Mn3 Ru1 Ti4 (Pmmm) / r²SCAN / formation energy: -0.30 eV/atom